Simulation summary

Crystal	Symmetry	System	Functional	Remark	Result
Cu2GeS3	Imm2, orthorhombic	-	DFT-LDA	-	near-Fermi-level density of states (DOS, window half-width ≈ 0.2 eV) 0.106 states/eV per atom
MgVIr4Ga2	P4/mmm, tetragonal	-	BEEF-vdW	-	near-Fermi-level density of states (DOS, window half-width ≈ 0.2 eV) 0.757 states/eV per atom; spin polarization around the Fermi energy 73.65 %; highest spin moment of any atom 0.981 μ_B; magnetocrystalline anisotropy energy (MAE, easy axis positive) 0.374 meV/atom; magnetocrystalline anisotropy constant K (K > 0 for an easy axis) 4.154 MJ/m³; orbital moment m_orb of the most strongly magnetic element 0.000 μ_B
Fe3CoN4	P-43m, cubic	+1.5% biaxial strain in the (001) plane	AM05	-	near-Fermi-level density of states (DOS, window half-width ≈ 0.2 eV) 0.540 states/eV per atom
In4NAs3	P3m1, trigonal	on the lattice of In4NP3	WC	-	near-Fermi-level density of states (DOS, window half-width ≈ 0.2 eV) 0.090 states/eV per atom
MnFe3PtCo	Pmm2	on the lattice of MnFe3PtPd	r2SCAN meta-GGA	-	near-Fermi-level density of states (DOS, window half-width ≈ 0.2 eV) 0.718 states/eV per atom; spin polarization around the Fermi energy -60.07 %; highest spin moment of any atom 3.696 μ_B; orbital moment m_orb of the most strongly magnetic element 0.000 μ_B
PtCuAl6	P4/mmm, tetragonal	-	revTPSS	-	near-Fermi-level density of states (DOS, window half-width ≈ 0.2 eV) 0.360 states/eV per atom
La2PO2	I4/mmm, tetragonal	-	r2SCAN meta-GGA	-	near-Fermi-level density of states (DOS, window half-width ≈ 0.2 eV) 0.246 states/eV per atom
Ta3Ir4Co	P4/mmm, tetragonal	on the lattice of Ta3Ir4Al	SOGGA	-	near-Fermi-level density of states (DOS, window half-width ≈ 0.2 eV) 0.923 states/eV per atom; spin polarization around the Fermi energy -17.17 %; highest spin moment of any atom 1.889 μ_B
ordered Si0.5Sn0.5	P-4m2, tetragonal	-	AM05	-	near-Fermi-level density of states (DOS, window half-width ≈ 0.2 eV) 0.070 states/eV per atom
MnB4	Pnnm, orthorhombic	+2.25% uniaxial strain along [100]	vdW-DF2	-	near-Fermi-level density of states (DOS, window half-width ≈ 0.2 eV) 0.185 states/eV per atom; spin polarization around the Fermi energy -21.22 %; highest spin moment of any atom 0.531 μ_B
CeBiTe	P4/nmm, tetragonal	-3% biaxial strain in the (100) plane	r2SCAN meta-GGA	doubtful: the cells may be in different spin or electronic states, so their differences needn't come from the stated change	near-Fermi-level density of states (DOS, window half-width ≈ 0.2 eV) 1.783 states/eV per atom; spin polarization around the Fermi energy 87.46 %; highest spin moment of any atom 0.820 μ_B
Dy2CuO4	I4/mmm, tetragonal	-	N12	-	near-Fermi-level density of states (DOS, window half-width ≈ 0.2 eV) 0.574 states/eV per atom; spin polarization around the Fermi energy -84.68 %; highest spin moment of any atom 4.773 μ_B